First-principles data

According to GW (G0W0@PBE), antifluorite Rb2Se [Fm-3m, No. 225] has a computed minimum direct band gap of 3.779 eV. According to DFT-HSE06, YAgSe2 [P212121] has a computed minimum direct band gap of 2.081 eV. According to DFT-PBEsol, LiAgTaNbO6 [R3, No. 146] ([1-100] axis strained by +2%, remaining dimensions unchanged) (remark: doubtful) has a harmonic average of the effective mass of holes over crystal directions of 1.780 m_e. At the DFT-PBE level, InGaPAs [Pmm2] (-1.5% biaxial strain in the (001) plane) (remark: without LO-TO splitting) shows a highest optical phonon frequency at Γ of 314 cm-1. At the DFT-PBEsol level, Sr2NI [R-3m, No. 166] shows an E_form of -1.26 eV/atom. At the BLYP level, ordered ZrGe0.5Si0.5S [P-4m2, No. 115] (-1.6% (001) biaxial strain) shows an average volume per atom of 18.2 Å^3/atom. According to DFT (LDA), InGa3Al2N6 [P3m1, No. 156] has a computed minimum direct band gap of 0.900 eV. According to LAK, lanarkite-type Pb2MoO5 (uniaxial strain ∥ [010]: +2%) has a harmonic average of the effective mass of holes over crystal directions of 2.238 m_e. According to PET-OMat-S (machine-learned potential), Ti3Ag [Pm-3m, No. 221] (-2% (001) biaxial strain) has a total energy per atom referenced to zero strain of 5.014 meV/atom and a mean biaxial stress (tension positive) of -2.747 GPa. According to AM05, NaSn3 [Pm-3m] has an average volume per atom of 26.0 Å^3/atom. At the DFT-PBE level, a sheet of ZrSSe (remark: doubtful) shows an electron affinity (EA) of 5.18 eV. At the PBE+D3(BJ) level, In2Ga2AsP3 [Imm2] (at 0.5 GPa) shows a computed band gap E_g of 0.00 eV.